{"compound": "zinc selenide", "system": "lithium-aluminum pair (Li_Zn–Al_Zn), charge 0, Cs symmetry, local vibrational mode: the 3rd highest of 6, shared by the defect's Al and Li", "method": "PBEsol at r2SCAN's lattice", "harmonic mode frequency ω (64-site supercell, Brillouin zone sampled at one point) [1/cm]": 361}
{"compound": "monolayer NbOI2 in the NbOI2-type structure", "system": "+4% uniaxial strain along the halogen-bridged axis, other axis clamped, relaxed from a polar start", "method": "r2SCAN+rVV10", "remark": "not checked against measurements", "calculated band gap [eV]": 0.99}
{"compound": "beta-Ga2O3 (010) (clean surface)", "system": "C atom (bonded to 3 H and N; 2.3 Å above the adsorbate-free surface's top heavy atom) of intact adsorbed HfCp(NMe2)3, adsorbed at a surface density of 0.73 × 10¹⁴ per cm²", "method": "HSE06 ΔSCF on r2SCAN+rVV10 geometries", "remark": "not checked against measurements; the surface is metastable, as it has a lower form; partly dissociated, with a bond stretched by over 18%; a bond of the surface opens", "C 1s core-level shift relative to C bonded to 3 H and one N in gas-phase CpHf(NMe2)3 [eV]": -0.24}
{"compound": "the aqueous cleavage of the Ge-Si bond of Ge(SiH3)3-SiH3 (a cluster model of SiGe) by water (helped by NH3)", "system": "3 further explicit waters, etchant at 1 mol/L, direct path with no adduct", "method": "ωB97M-V/SMD//B3LYP-D4", "remark": "this method missed its lab check; ωB97M-V's barriers for Ge and SiGe are far above those from measured etch rates", "largest free energy barrier at 25 °C measured from the reactants or any preceding minimum [kJ mol⁻¹]": 186.4, "log₁₀(k_TST/s⁻¹) per bond (25 °C, [etchant] = 1 M)": -19.9, "log k2 (Eyring, per bond, k2 in M⁻¹ s⁻¹, 25 °C, infinite dilution)": -19.9}
{"compound": "H diffusion along the symmetrical [1-10] tilt boundary (Σ = 3, (112) boundary plane) in face-centred cubic Cu", "method": "PBEsol", "remark": "the same calculation in r2SCAN missed its lab check", "activation energy for migration of interstitial H along [1-10] [eV]": 0.18, "activation energy for migration of interstitial H along [11-1] [eV]": 0.49}
{"compound": "ordered Hf0.5Zr0.5O2", "space_group": "Pc", "system": "vacancy-magnesium pair (V_O–Mg_Hf), at an O site coordinated by 2 Hf and 1 Zr (mean distance 2.11 Å), magnetic moment 1 μB in charge state +1 and 0 μB in charge state 0", "method": "DD-r2SCAN", "remark": "one charge is never the lowest (negative U); such values missed their lab check", "vertical transition energy for radiative electron capture, initial charge state +1 [eV]": 3.72}
{"compound": "hafnium oxide", "space_group": "Pca21", "system": "zirconium-titanium pair (Zr_Hf–Ti_Hf), charge +1, spin 1/2, about C1 symmetry, nucleus: O with 2 Hf at 2.14 to 2.26 Å, 1 Ti at 2.15 Å and 1 O at 2.30 Å, with the most spin", "method": "HSE06", "remark": "a lower, rearranged state exists; the electron may be partly the host's own", "Np↑ − Np↓ in the atom's PAW sphere [electrons]": 0.528}
{"compound": "amorphous In-Zn oxide (In:Zn = 1:3)", "system": "O atom (bonded to 2 In and 2 Zn; 3.88 Å from the defect) at an O vacancy holding one H (charge -1; as H on metal; the missing O was bonded to 1 In and 3 Zn; nearest metals In at 1.7 Å, Zn at 1.9 Å, Zn at 2.0 Å, Zn at 2.2 Å and Zn at 3.1 Å)", "method": "r2SCAN", "remark": "such values missed their lab check; a learned potential made the glass; it may ionize in a larger cell; metals trap two of the electrons, and in HSE06 such forms are almost never as stable as charge +1", "C_Q(¹⁷O) [MHz]": -2.02, "quadrupolar asymmetry parameter ηQ": 0.79}
{"compound": "RhCl(PF3)2* → Rh(PF3)2* + Cl* on Rh(211) already carrying 7.3 × 10¹⁴ CO/cm²", "system": "1.78 nm² of surface per periodic cell", "method": "rev-vdW-DF2", "remark": "this method missed its lab check on clean surfaces' barriers", "saddle-point energy with respect to the gaseous reactant [eV]": -3.00}
{"compound": "Ta2AlC", "space_group": "P63/mmc", "system": "interstitial B, B takes a site of C and pushes that atom out, under 1 bar each of B2H6 and H2, if no compound forms", "method": "PBEsol on rescaled r2SCAN geometries", "remark": "not checked against measurements; the lowest interstitial has a host atom off its site, which may take a high barrier to reach; in the undisturbed crystal it would dissolve less, bind to vacancies more strongly and perhaps move faster", "base-10 logarithm of the solid solubility of boron at 100 °C in atoms per matrix atom": -9.1, "base-10 logarithm of the solid solubility of boron at 400 °C in atoms per matrix atom": -2.8}
{"compound": "amorphous In-Ga-Zn oxide (In:Ga:Zn = 1:3:6)", "system": "Ga atom (bonded to 4 O; 2.87 Å from the defect) at an O vacancy holding one H (charge +1; as H on metal; the missing O was bonded to 1 Ga and 3 Zn; nearest metals Zn at 1.7 Å, Zn at 2.1 Å, Ga at 2.7 Å, Zn at 2.7 Å and Ga at 3.5 Å)", "method": "r2SCAN", "remark": "not checked against measurements; a learned potential made the glass; without the cell's charged background, about 0.2 eV higher per unit of positive charge; with the core hole its sign may differ", "initial-state ΔBE(Ga 1s) vs. the Ga mean in the defect-free film [eV]": -0.06, "Ga 1s binding energy shift in the initial-state approximation, relative to the same atom without the defect [eV]": -0.01}
{"compound": "ferroelectric orthorhombic (Pca2_1) ZrO2(001) sandwiched between RuAl(110) electrodes under short-circuit conditions", "system": "8 cation planes thick, CsCl-type RuAl strained to fit the film, abrupt single-domain model, polarization counted from cubic fluorite, polarized from bottom to top, with one O moved from the film's outermost layer into the electrode at the bottom interface, one per 80 Å², neutral cell", "method": "r2SCAN+rVV10", "remark": "this method missed its lab check", "E(O moved into electrode) − E(O on its original site) [eV]": 2.23}
{"compound": "amorphous In-Ga-Zn oxide (In:Ga:Zn = 3:2:1)", "system": "O atom (bonded to 2 Ga and 1 Zn at 1.86 to 1.99 Å), defect-free, quenched sample 3", "method": "r2SCAN", "remark": "such values missed their lab check; a learned potential made the glass", "C_Q(¹⁷O) [MHz]": 5.66, "quadrupolar asymmetry parameter ηQ": 0.36}
{"compound": "Ti substituting for Cu at the coincidence interface of Al-terminated θ-CuAl2(001) with Ti(0001)", "system": "interface of 3:15 surface cells, lattices rotated 15° relative to each other, Ti strain components 0.1% and -3.6%, one Cu atom per 1.08 nm² replaced by the solute at 2.3 Å from the interface", "method": "r2SCAN", "remark": "not checked against measurements; an idealized interface, with no sites tried inside the Ti; the partner has distorted; the host has moments that may be an artifact; the interface was relaxed in a higher electronic state", "solute binding energy relative to a substitutional site in bulk CuAl2, negative if bound [eV]": -0.71}
{"compound": "bilayer of GaSe-type GaInS2 (S-Ga-In-S from the bottom) on SnS2 in AbC BaaB stacking", "system": "stacking notation starts at the bottom, capitals mark anions, common in-plane lattice imposed on the layers", "method": "HSE06 on r2SCAN+rVV10 geometries", "remark": "not checked against measurements", "calculated band gap [eV]": 1.65}
{"compound": "gaseous WF5(NHMe)", "system": "name: pentafluoro(methylamido)tungsten", "method": "G0W0@ωB97X-D3(BJ)//ωB97X-D3(BJ)", "remark": "not checked against measurements", "ionisation energy of occupied level 19, counted from the highest, degenerate levels grouped [eV]": 36.7, "ionisation energy of occupied level 20, counted from the highest, degenerate levels grouped [eV]": 37.6}
{"compound": "α-cristobalite SiO2(101) with 4.9 single silanols per nm²", "system": "C atom (in a molecule with no bond to the surface; bonded to 2 C and 2 Co) of intact adsorbed dicobalt hexacarbonyl tert-butylacetylene, coverage 0.61 per nm²", "method": "r2SCAN+rVV10", "minimum C–C bond length [Å]": 1.34, "upper end of the C–C bond-length range [Å]": 1.50, "shortest C–Co bond [Å]": 1.97, "maximum C–Co bond length [Å]": 1.98, "vertical position with respect to the top non-H surface atom prior to adsorption [Å]": 2.7}
{"compound": "A-type lanthanum oxide", "system": "oxygen-hafnium pair (O_i–Hf_La), lowest-energy configuration for each charge state", "method": "HSEsol", "remark": "not checked against measurements", "charge-state transition level (+1/-1) referenced to the VBM [eV]": 1.96, "pressure dependence of the (+1/-1) level above EV, d(ET − EV)/dP [meV/GPa]": 12, "pressure coefficient of EC − ε(+1/-1) [meV/GPa]": -11}
{"compound": "antipolar orthorhombic (Pbca) Hf0.5Zr0.5O2 with S on 6.25% of the anion sites", "system": "zero stress, one Hf16Zr16O60S4 special quasirandom structure (SQS)", "method": "PBEsol", "remark": "not checked against measurements", "energy relative to the polar orthorhombic Pca2_1 phase [meV per formula unit]": -13.1}
{"compound": "H elimination from adsorbed AlH(CH3)2 to adsorbed Al(CH3)2 on Al-terminated RuAl(100) carrying 3.1 Cp/nm²", "system": "1.61 nm² of surface per periodic cell", "method": "harmonic transition-state theory on RPBE//rev-vdW-DF2", "remark": "an adsorbed state may be short-lived", "log10 of the rate constant of the forward reaction in s⁻¹ at 200 °C": 0.4, "log10 of the rate constant of the forward reaction in s⁻¹ at 300 °C": 2.4, "log10 of the rate constant of the forward reaction in s⁻¹ at 400 °C": 3.8, "log10(k_rev/s⁻¹) at 300 °C, per site at unit coverages": 1.2}
{"compound": "monoclinic (P21/c) ZrO2 with Al on 6.25% of the cation sites, Si on 3.12% of the cation sites and compensating vacancies on 1.56% of the O sites", "system": "stress-free, one quasi-random Zr29Al2SiO63 cell", "method": "HSE06 on r2SCAN+rVV10 geometries", "remark": "not checked against measurements; the polar phase is strongly distorted; the monoclinic phase is strongly distorted", "HOMO energy relative to the polar Pca2_1 phase, anion-aligned [eV]": 0.03, "ΔE_CBM vs polar Pca21 phase (anion alignment) [eV]": 0.16}
{"compound": "amorphous InGaZnO4 with 6.9 OH per nm²", "system": "band of the Ga-O stretch of OH bonded to Ga (one mode per cell) at the reacting site after the step O-H* + O-AlCl2* → (O)2AlCl* + HCl (earlier: AlCl3 monomer binds at O-H and loses Cl as HCl), 1.2 nm² cell", "method": "PBEsol", "remark": "not checked against measurements; one small patch, and a learned potential made the glass; other bonds also changed, which the equation doesn't show; the product may have lower forms", "integrated IR absorption intensity per cell, polarised along the surface normal [km/mol]": 17}
{"compound": "Zn at the Σ5 (310)[001] symmetric tilt grain boundary in bcc W", "system": "one solute atom per 0.79 nm²", "method": "PBEsol", "remark": "only its sign in r2SCAN was checked against measurements", "Rice-Wang change in cleavage work per impurity atom (negative when embrittling), impurity at its minimum-energy site on either cleaved surface [eV]": -1.86}
{"compound": "a 5-atom Sb cluster on TiN(111), with a full layer of O in the places of the next N", "system": "lowest heaped or upright form", "method": "r2SCAN+rVV10", "remark": "an idealized termination", "shortest Sb-Sb distance in the cluster [Å]": 2.81, "nearest-neighbour distance to surface O [Å]": 2.22, "net atomic charge summed over the cluster, Bader method [e]": 0.86, "ms of the cluster (Hirshfeld, net) [μ_B]": 0.0, "adhesion energy of the cluster to the support, without cluster relaxation energy (positive = attractive) [eV]": 1.90}